DFT results

BaGaSnH [P3m1, No. 156], v_{H}
functional: r²SCAN with HSE06 band edges
number of unpaired electrons (q = +1): 0.00
number of unpaired electrons (q = 0): 1
number of unpaired electrons (q = -1): 0.00

Cu₂AlBSe₄ [I4̄, No. 82], Eu_{Cu}, site 2c at 0 0.5 0.25, in the growth that favours it most
functional: r²SCAN with HSE06 band edges
remark: further charges may be stable
energy of formation for net charge +1 with the electron chemical potential at the VBM: 1.80 eV
energy of formation for net charge 0 with the electron chemical potential at the VBM: 4.05 eV

tetragonal GeO₂, v_{Ge}–Hᵢ pair
functional: HSE06
remark: the host may rearrange around v_Ge–H_i(0); v_Ge–H_i can rearrange into a lower defect
transition level (0/2-) above E_v: 1.42 eV
transition level (0/2-) below E_c: 2.32 eV

Ca₉CdO₁₀ [C2/m, No. 12], Oᵢ
functional: r²SCAN with HSE06 band edges
ZPL position for hole capture by a center of charge -2: 3.11 eV
Franck-Condon shift d_FC for capture of a hole by a center of charge -2: 1.36 eV
E_em (radiative h⁺ capture, initial charge -2): 1.75 eV
emission linewidth at 300 K for hole capture by the -2 charge state: 0.68 eV

Sr₄Cu₃Mn₂O₄S₄(0 1 0) surface [Ibam, No. 72], outermost layer half a layer of Cu₂O₂, subsurface Sr₂MnS₂, CuO₂, Sr₂MnS₂, Cu₂O₂ and Sr₂MnS₂
functional: r²SCAN
outward relaxation of surface Cu atoms relative to the slab center: -2.71 Å
outward relaxation of surface O atoms relative to the slab center: -0.34 Å

Sr3ScP3 [P21/c], interstitial H, in the growth that favours it most
functional: r²SCAN+rVV10 with HSE06 band edges
formation energy with the Fermi level at midgap: 1.21 eV

La₂Ag₃Ga(0 1 0) surface [Pmm2, No. 25], outermost layer half a layer of LaAg₂, subsurface LaAgGa
functional: r²SCAN
vacuum work function: 3.02 eV

Ti₅Se₄(1 1 0) surface [I4/m, No. 87], outermost layer Se, subsurface Ti
functional: r²SCAN
outward relaxation of surface Se atoms relative to the slab center: 0.03 Å